Simulation summary

crystal & symmetry & case & method & remark & result & experimental value \\
\hline
GeN$_4$O$_2$Si$_3$ & P1 & - & HSE06 & - & theoretical energy band gap 5.9 eV & - \\
ScNb2Mo & Immm & - & HSE06 & doubtful: it includes the strain energy of another functional's geometry & formation energy 0.1 eV/atom & - \\
ordered BeS$_{0.5}$Se$_{0.5}$ & P$\bar{4}$m2 & - & HSE06+BSE & - & refractive index at 589 nm including excitonic effects 2.556 & - \\
Ag$_5$Ti & P4/mmm & constrained to the HfAg$_5$ lattice & GGA-PBEsol & without LO-TO splitting & maximum zone-center phonon frequency (no LO-TO splitting) 201 cm-1 & - \\
ordered Hf$_{0.75}$Ti$_{0.25}$Se$_2$ & C2/m & - & r²SCAN & - & atomic volume 24 Å3/atom & - \\
Nb$_3$Ru & P4/mmm & - & WC & - & density of states within about 0.2 eV of the Fermi energy 0.551 states/eV per atom; Fermi velocity averaged over the Fermi surface 5.478 10⁵ m/s & - \\
V2Rh3 & Immm & - & GGA-PBEsol & - & atomic volume 13 Å3/atom & - \\
PbSeSnTe & Pmn2$_1$ & - & HSE06 & - & theoretical lowest direct band-gap energy E$_{dir}$ 1.034 eV & - \\
BaCu2Al3 & P6/mmm & - & GGA-PBEsol & - & bulk modulus B$_0$ 76 GPa & - \\
YNbO4 & Cmcm & - & r2SCAN+D3(BJ) & without LO-TO splitting & maximum zone-center phonon frequency (no LO-TO splitting) 892 cm-1 & YNbO4 (M fergusonite (monoclinic), C2/c): highest zone-centre phonon = 815 cm⁻¹ (powder, Raman-active modes only, Raman spectroscopy) \\
AgAu$_2$Zn & P4mm & - & HSE06 & - & density of states within about 0.2 eV of the Fermi energy 0.224 states/eV per atom; Fermi velocity averaged over the Fermi surface 13.81 10⁵ m/s & - \\
quaternary Heusler MnCoNiSn & F-43m & -0.5% biaxial strain in the (001) plane & HISS & - & atomic volume 14 Å3/atom & - \\